Simulation summary

HSE06-D3(BJ)//r2SCAN+rVV10 predicts that the etch step (*Si)(*SiH)2SiH + H2O(g) → (*Si)(*SiH)SiH(OH) + *SiH2 (H2O breaking the Si-Si chain bond) on Si(110), with one H on each top Si atom (1.25 nm² cell) (remark: its k-points omit Γ, so the gap may be too wide) has a calculated pre-reaction bandgap of the thin slab with surface states of 2.51 eV, a highest occupied level of the slab relative to the vacuum level before reaction of -5.54 eV, a lowest unoccupied orbital energy of the initial slab on the absolute vacuum scale of -3.03 eV, a calculated transition-state bandgap of the thin slab with surface states of 2.28 eV and a calculated thin-slab band gap including surface states with the products adsorbed of 2.49 eV.